Formula & Case & Method & Remark & Work function [eV] \\
\hline
Cr$_2$S$_2$Se & free-standing 2D crystal, bilayer, parallel stacking, S above subsurface S & PBE+D3(BJ) & - & 5.02 \\
Ge$_2$SbScSe$_5$ & free-standing 2D crystal, bilayer, parallel stacking, Se over Sb & rev-vdW-DF2 & doubtful & 4.26 \\
TiSe$_2$ & free-standing 2D crystal, parallel-stacked bilayer, Se on top of Se & r2SCAN+D3(BJ) & doubtful & 5.43 \\
NiSO & free-standing 2D crystal, 2L, θ = 180°, O atop S & DFT-LDA & doubtful & 5.64 \\
NbS2 & sheet, two layers, turned 180°, S over Nb & DFT-LDA & - & 6.30 \\
HfSeTe & sheet, two layers, parallel, Te over Hf & PBE+D3(BJ) & doubtful & 4.85 \\
In$_2$Te$_3$ & free-standing 2D crystal, parallel-stacked bilayer, Te on top of Te & DFT-LDA & - & 5.50 \\
C & free-standing 2D crystal & r2SCAN+rVV10 & doubtful & 4.28 \\